Computed values

| compound | symmetry | method | electron count per formula unit in the interstitial region |
|---|---|---|---|
| CaSr7Ba5 | C2/m | r²SCAN | 0.08 |